Formula; Space group; Functional; Remark; Energy of mixing from HfZrTi2O8 and HfZrGe2O8 in the I-4 structure [meV/atom]
HfZrTiGeO8; I-4, tetragonal; PBEsol; doubtful: the cell and its end members may not have kept one structure; -9.115